WPt2Se6, sheet, on the lattice of WPt2S6; PBEsol; mean nearest-neighbour distance: 2.496 Å; vertical distance between the top and bottom atoms: 3.303 Å; average distance from the Se site to its 3 nearest neighbors: 2.541 Å
cubic potassium hexachlorotungstate(IV) (#225), +0.5% biaxial strain in the (001) plane; r2SCAN; ρ: 3.364 g/cm³; mean nearest-neighbour distance: 2.610 Å; shortest bond length from Cl to its first coordination sphere: 2.366 Å; longest Cl–neighbour distance in the first coordination sphere: 2.371 Å; lattice strain Δd/d_0 of the (001) planes: -0.590 %
TiTaGe2Si2 (F222); vdW-DF; density of states N(E) averaged over approximately E_F ± 0.2 eV: 0.345 states/eV per atom
orthorhombic strontium titanate (#38), +0.8% uniaxial strain along [100]; LDA (remark: doubtful: the cell may not be fully relaxed); ε_∞ (isotropic average): 6.284; vs measured: unstrained SrTiO3 (perovskite, Pm-3m): electronic permittivity 5.2
trigonal CCr₂ (#164); PBE; lowest zone-centre optic mode frequency (negative when imaginary): 256.0 cm^-1
Hf3Zr (Pmm2), +2.4% biaxial strain in the (010) plane; PBEsol; lowest zone-centre optic mode frequency (negative when imaginary): 58.24 cm^-1
SrN2 (I4/mmm); PET-MAD-S 1.6 (machine-learned potential) (remark: without LO-TO splitting); ω_max(Γ): 1515 cm^-1
InGa2P3 (P3m1); PBEsol; bulk elastic modulus: 77 GPa